TiRu$_{2}$IrO$_{8}$ (P2/m), +0.8% strain applied along the [100] axis; SevenNet-0 (machine-learned potential); energy relative to the unstrained cell 0.188 meV/atom; uniaxial stress, positive in tension 0.694 GPa
karrooite (MgTi2O5) (Cmcm), +2% biaxial strain in the (100) plane, other dimensions held; DFT (PBEsol); energy relative to the unstrained cell 9.614 meV/atom; mean in-plane stress, positive in tension 6.659 GPa
ordered GaP$_{0.5}$As$_{0.5}$ (P3m1), -1% isotropic strain within the (10-10) plane; r2SCAN+D3(BJ); energy relative to the unstrained cell 2.648 meV/atom; mean in-plane stress, positive in tension -1.965 GPa
wurtzite beryllium monoxide, +0.8% strain applied along the [0001] axis; DFT (PBEsol); energy relative to the unstrained cell 0.541 meV/atom; uniaxial stress, positive in tension 3.537 GPa